{"compound": "OH-terminated Cu2O(100) (5.6 bridging groups per nm², a model for native Cu oxide) relative to OH-terminated amorphous SiO2 (4.1 groups per nm²)", "system": "initial uptake of tricarbonyl(trimethylenemethane)ruthenium after the inhibitor (dimethylamino)trimethylsilane (100 Pa; a layer with a one-molecule gap in each cell wherever it stays), at 10 Pa precursor", "method": "transition-state theory on r2SCAN+rVV10 (no better than guessing on published processes)", "remark": "this method missed its lab check on sticking probabilities; first steps on ideal surfaces, not a film's selectivity; one patch of a glass that a learned potential made; the limits are for a further step that takes 1 s or no time; the reference surface relaxed to a lower form; the slab has a lower form; this approach missed its lab check on selectivity; uptake on SiO2 is rough; uptake on oxidised Cu may be too low", "lower limit of log10 of the uptake rate on oxidised Cu over that on SiO2 (150 °C)": 0.4, "lower limit of log10 of the uptake rate on oxidised Cu over that on SiO2 (250 °C)": 0.1, "upper limit of log10 of the uptake rate on oxidised Cu over that on SiO2 (150 °C)": 7.3, "upper limit of log10 of the uptake rate on oxidised Cu over that on SiO2 (250 °C)": 7.8}